Computed values

We ran r2SCAN on r2SCAN+rVV10 geometries on an F atom (in ClF2; bonded to Cl; F-Cl 1.65 Å) of reacted ClF3 (split into ClF2 (on O) and F (on Hf)) on fluorinated (001)-oriented m-HfO2 slab with 7.6 bridge-bonded F atoms per nm² (adsorption density 0.95 nm⁻²) (remark: one of several forms of this termination; the surface is metastable, as it has a lower form; other products may be lower) and found that its Bader charge of F (ground state) is -0.41 e.